Computed values

MoO(OH)Br$_2$* on the Si-terminated hexagonal MoSi$_2$(10-11) surface was studied in rev-vdW-DF2, where its nearest surface Si distance from adsorbate Mo equals 2.44 angstrom, its shortest molybdenum-molybdenum bond from adsorbate to surface equals 2.95 angstrom, its nearest surface Si distance from adsorbate Br equals 2.87 angstrom, its nearest surface Si distance from adsorbate O equals 1.74 angstrom, its nearest surface Mo distance from adsorbate O equals 2.18 angstrom and its longest intra-adsorbate Mo-Br bond length equals 2.56 angstrom.